With r²SCAN+rVV10, we obtain for As2 Te3 (#161) a net magnetization of 0.00 μB per atom.

Calculations on Hf1 Ni2 O5 (#55) with r²SCAN+U yield a net magnetization of 0.00 μB per atom.

Calculations on Al1 Mn2 Pt1 (#63) with DFT (r2SCAN) yield a net magnetization of 0.00 μB per atom.

Calculations on F6 Na1 Sb1 (#206) with DFT (r2SCAN) yield a net magnetization of 0.00 μB per atom.

Calculations on CsRuClO6 (P-1) with DFT (r2SCAN) (remark: the magnetic order is undecided) yield a net magnetization of 0.03 μB per atom.

With DFT (r2SCAN), we obtain for Tl2NiF6 (F-43m) a net magnetization of 0.00 μB per atom.

With DFT (r2SCAN), we obtain for Cr6 Ru1 (#65) (remark: the magnetic order is undecided) a net magnetization of 0.30 μB per atom.

Calculations on Mn1 N4 Pr1 Zn3 (#10) with DFT (r2SCAN) (remark: 4f moments left out) yield a net magnetization of 0.00 μB per atom.

Calculations on SnSi5 (P21/m) with DFT (r2SCAN) yield a net magnetization of 0.00 μB per atom.

With r²SCAN+U+rVV10, we obtain for Cu4 Li1 Mg27 O32 (#221) a net magnetization of 0.08 μB per atom.

With r²SCAN+rVV10, we obtain for C1 Ni1 (#63) a net magnetization of 0.00 μB per atom.

With DFT (r2SCAN), we obtain for PaOs (Pm-3m) a net magnetization of 0.00 μB per atom.

With r²SCAN+U, we obtain for Cr1 O5 V2 (#9) a net magnetization of 0.75 μB per atom.

With DFT (r2SCAN), we obtain for Cu2 O5 Pt1 Ru1 (#10) (remark: the magnetic order is undecided) a net magnetization of 0.01 μB per atom.

With DFT (r2SCAN), we obtain for InAlO3 (C2/m) a net magnetization of 0.00 μB per atom.

Calculations on Ga1 Nb1 O4 (#12) with DFT (r2SCAN) yield a net magnetization of 0.00 μB per atom.